Computed values

* PdCoP in P4/nmm, no. 129: r²SCAN (remark: without LO-TO splitting) top optical phonon 449 cm-1